Computed values

r2SCAN predicts that Pt2InBi intermetallic in P-6m2 has a magnetic moment per atom of 0.00 Bohr magnetons per atom. r2SCANh predicts that Ba12O48Sr4Ti15Zr in R3m has a volume per atom of 12.8 Å³/atom. HSE06 predicts that CaFe2O4-type calcium gallate has a computed energy band gap of 5.16 eV. r2SCAN gives a (111) slab of B2 TcTi a work function Φ of 3.93 eV.